Calculated properties

G0W0@ωB97X-D3(BJ)//ωB97X-D3(BJ) run on gaseous 1-C4F8, name: octafluoro-1-butene (remark: not checked against measurements) finished: vertical ionization energy from occupied level 18 (counted from the HOMO, degenerate levels as one) = 27.3 eV, vertical ionization energy from occupied level 19 (counted from the HOMO, degenerate levels as one) = 39.1 eV, vertical ionization energy from occupied level 20 (counted from the HOMO, degenerate levels as one) = 39.5 eV, vertical ionization energy from occupied level 22 (counted from the HOMO, degenerate levels as one) = 40.5 eV
G0W0@ωB97X-D3(BJ)//ωB97X-D3(BJ) run on gaseous CF3CH2CHF2, name: 1,1,1,3,3-pentafluoropropane (remark: not checked against measurements) finished: vertical ionization energy from occupied level 18 (counted from the HOMO, degenerate levels as one) = 39.6 eV, vertical ionization energy from occupied level 19 (counted from the HOMO, degenerate levels as one) = 41.4 eV